Computed values

Formula & Case & Functional & Remark & Result \\
\hline
α-quartz SiO2(10-10) with 7.6 vicinal silanols per nm² & ordered monolayer of the aminosilane C10H17NSi (O-H* + R-SiMe2(NMe2) → O-SiMe2R* + HNMe2, R = phenyl), 2.55 molecules per nm², 2 per cell & optB88-vdW on rev-vdW-DF2 geometries & not checked against measurements & reaction energy per molecule (from the uncoated surface and the gas, negative if favourable) -1.07 eV \\
pristine Ag(111) & ordered monolayer of the phosphonic acid C8H19O3P (R-PO(OH)2 → RPO3* + H2, R = octyl), surface density 3.47 molecules per nm², 1 in each cell & rev-vdW-DF2 & not checked against measurements & reaction energy per molecule (from the uncoated surface and the gas, negative if favourable) -0.46 eV; reaction energy per area (from the uncoated surface and the gas, negative if favourable) -1.6 eV/nm²; work function of the uncoated surface 4.76 eV \\